Computed values

LAK on r2SCAN geometries run on In2O3 (amorphous), O atom (bonded to 4 In; 3.20 Å from the defect) at an O vacancy holding two H (charge +2; as one H on metal and a hydroxyl; the missing O was bonded to 4 In; nearest metals In at 2.0 Å, In at 2.1 Å, In at 2.7 Å, In at 2.8 Å and In at 3.8 Å) (remark: such values missed their lab check; a learned potential made the glass) finished: ¹⁷O quadrupolar coupling constant C_Q = 2.80 MHz
transition-state theory on HSE06-D3(BJ)//r2SCAN+rVV10 run on amorphous WO3 with 4.1 OH per nm² (a model of tungsten's native oxide), reaction O-H* + Ru(EtCp)2 → O-Ru(EtCp)* + EtCpH (Ru(EtCp)2 = bis(ethylcyclopentadienyl)ruthenium) at a full inhibitor layer of acetic acid (bound by AcOH + OH* → C2H3O2* + H2O; 3.4 per nm²), less one molecule per cell,, 1.46 nm² cell, gas at 10 Pa (remark: not checked against measurements; from a constrained structure, not a true saddle; its electronic state is in doubt; one patch of a glass that a learned potential made; with estimated vibrations) finished: Arrhenius activation energy of the reaction from the adsorbed state at 250 °C = 1.70 eV, decadic logarithm of the rate coefficient in s⁻¹ for reaction out of the adsorbed state at 250 °C = -3.2
HSE06//r2SCAN+rVV10 run on bare diamond(100), with symmetric dimers (2×1), removal of one surface atom as C(g), in-plane supercell area: 1.01 nm2 (remark: not checked against measurements; an upper bound; r2SCAN+rVV10's magnetism here may be an artefact) finished: E_removal (easiest site found, any ligands from the surface) = 10.34 eV
RPBE//rev-vdW-DF2 run on surface reaction CH2CHCHCO_ads → CHCHCHCO_ads + H_ads on single-crystal Rh(211) (remark: not checked against measurements) finished: reaction energy with each species adsorbed separately = 0.11 eV
r2SCAN on r2SCAN+rVV10 geometries run on amorphous BN with sp² bonding, one Cl2 molecule, most stable site in a single supercell, center 2.63 Å from the nearest unperturbed host atom, shortest guest–host distance d(Cl–N) = 2.25 Å (remark: not checked against measurements; the glass is a bond-switching model; for the intact gas, which may also react with the glass) finished: energy of solution from the gas phase (negative if energetically favourable) = 0.60 eV
hybrid DFT (HSE06) run on hexagonal lanthana (P-3m1, No. 164), hydrogen interstitial defect (H_i), net spin moment: 0 μB for charge +1, 1 μB for charge 0 (remark: one charge is never the lowest (negative U); such values missed their lab check) finished: ΔE_rel at q = +1, initial geometry q = 0 = 1.03 eV, Huang–Rhys factor S for relaxation in charge state +1 from the geometry of charge state 0 = 33, accepting-mode phonon energy ħΩ for charge state +1, along the +1/0 configuration coordinate = 26 meV, accepting-mode phonon energy ħΩ for charge state 0, along the +1/0 configuration coordinate = 24 meV
r2SCAN+rVV10 run on α-In2Se3-type monolayer of Ga2S3 in its polar form, the polar form is taken with its fourfold metal below and sixfold above, in an applied vertical field D/ε0, positive upward, atoms held fixed (remark: not checked against measurements) finished: slope of the potential step versus applied field (out-of-plane electronic polarizability per unit area divided by ε_0) = 7.37 Å
ωB97X-D3(BJ) run on gaseous MoOClBr⁺, doublet, cation of: bromochlorooxomolybdenum finished: harmonic vibrational wavenumber (mode 1 of 6, in increasing order) = 86 cm^-1, harmonic vibrational wavenumber (mode 2 of 6, in increasing order) = 157 cm^-1, harmonic vibrational wavenumber (mode 3 of 6, in increasing order) = 238 cm^-1, harmonic vibrational wavenumber (mode 4 of 6, in increasing order) = 368 cm^-1, harmonic vibrational wavenumber (mode 5 of 6, in increasing order) = 506 cm^-1, harmonic vibrational wavenumber (mode 6 of 6, in increasing order) = 1162 cm^-1